DFT results

At the r2SCAN meta-GGA level, In₂La₆ON (Fm3̄m) shows a shear modulus of elasticity of 42.3 GPa and an elastic modulus of 106 GPa. According to optB86b-vdW, orthorhombic tin monoselenide (Pnma) has a layer exfoliation energy of 35.1 meV/Å^2. At the r2SCAN meta-GGA level, Ni₆Mn₇Li₇Ge₇ (R3) shows a net magnetization of 1.04 μ_B/atom. According to r²SCAN+rVV10, FeH(OH)F₂·H₂O (C2/m) has a net magnetization of 0.00 μ_B/atom. At the r2SCAN meta-GGA level, NiBe3 (P63/mmc) (no spin) shows a theoretical density of 4.26 g/cm³, a cohesion energy of 4.29 eV atom⁻¹ and a DOS at EF of 0.289 per eV per atom. At the r²SCAN+rVV10 level, potassium ruthenate (K₂RuO₄) (Pnma) shows a volume of 17.3 Å³/atom. At the r²SCAN+U level, MgFe2F7 (P1) (remark: the magnetic order is undecided) shows a largest atom-resolved magnetic moment of 4.02 μB, a Js of 0.00 T and a FM stabilisation energy against the most favourable competing order of -25 meV per magnetic atom. According to r²SCAN linear response, Monte Carlo, Fe₂CaS₄ (P4/nbm) has a Néel temperature from linear-response theory of 651 K.